Task: estimate the PBE0-D3(BJ)/SMD//B3LYP-D4 result for hydrolytic cleavage of the Ge–O bond in a Ge(OH)3-OSiH3 cluster representing the oxide of SiGe in water (associative reaction in pure water with 2 more waters included explicitly) (remark: this method missed its lab check).
Answer: activation free energy at 25 °C (largest rise from the reactants or any earlier minimum) 57.1 kJ mol⁻¹ and common logarithm of the transition-state theory (TST) rate per bond per second in pure water at 25 °C 2.8

Q: What does PBEsol at r²SCAN's lattice give for the O_i-O_i complex in HfZrO4 (space group Pc, no. 7) (polar orthorhombic phase, alternating Hf and Zr (001) planes, +2 charge state, 3-fold coordinated O site, C1 symmetry) (remark: the structure may be metastable in r2SCAN)?
A: The bond length O-O (the 3rd shortest at the defect, 96-site cell, one k-point) is 1.474 Å, the bond length O–O, 2nd shortest at the defect, 96-site cell, 1 k-point is 1.458 Å and the minimum O–O distance at the defect (96-site cell, 1 k-point) is 1.453 Å.

Task: estimate the RPBE result for migration of S along a Σ3 [1-10](111) symmetric tilt grain boundary in fcc-Ir (remark: the same calculation in r2SCAN missed its lab check; the defect probably lies lower away from the boundary).
Answer: migration activation energy E_m of interstitial(cy) S parallel to [1-10] 1.34 eV and migration activation energy E_m of interstitial(cy) S parallel to [11-2] 1.34 eV

Task: estimate the ωB97M-V//ωB97X-D3(BJ) result for the reactant complex of the gas-phase ligand exchange WHF5 + BH3 → WH2F4 + BH2F (singlet) (remark: not checked against measurements).
Answer: relative enthalpy at 298 K (vs. separated reactants) -101.1 kJ mol⁻¹

Q: What does HSE06 ΔSCF on r²SCAN geometries give for an Y_Ga center in GaP (charge 0, atom: Ga with 4 P at 2.36 Å, 5.4 Å from the defect) (remark: such values missed their lab check, which had only other elements; one k-point can split like atoms by about 0.3 eV)?
A: The Ga 2p BE shift vs. pristine crystal is 0.03 eV.

Q: What does r²SCAN molecular dynamics give for the recoil ejection of Br from the surface of initially bare monoclinic HfO2(-111), then modified (added HBr: 0.8 per nm²) (kick along the outward normal to the Br atom, which has 3 Br-Hf bonds to the surface and is outermost, 1.31 nm² cell at 0 K, one trajectory after a recoil of 5.594 eV)?
A: The local magnetic moment in the atomic spheres of the Br at 14.8 fs is 0.00 μ_B, the local magnetic moment in the atomic spheres of the Br at 29.8 fs is 0.00 μ_B, the local magnetic moment in the atomic spheres of the Br at 44.8 fs is 0.00 μ_B, the local magnetic moment in the atomic spheres of the Br at 62.8 fs is 0.00 μ_B and the local magnetic moment in the atomic spheres of the Br at 80.8 fs is 0.00 μ_B.

Q: What does RPBE//r²SCAN+rVV10 give for the reaction O(surface) + 2 HBr(g) → 2 Br(surface) + H2O(g) on initially bare wurtzite ZnO(10-10), after replacing 4.5 O per nm² by 2 Br each (1.34 nm² cell) (remark: not checked against measurements; a rebuilt layer, which a real surface needn't reach)?
A: The ΔE_r averaged over the coverage interval starting at 3.0 nm⁻² and ending at this coverage is -1.20 eV.

Task: estimate the r²SCAN+rVV10 result for an adatom of Sc on free-standing monolayer 2H-MoTe2 (remark: such values missed their lab check).
Answer: transition level ε(2+/+) measured from the VBM -0.09 eV, transition level ε(2+/+) measured down from the CBM 1.26 eV and absolute (+2/+1) transition level (vacuum level = 0) -5.16 eV